Simulation summary

According to r2SCAN, B1 indium monoselenide has a DOS near E_F (about ±0.4 eV) of 0.435 states/eV per atom.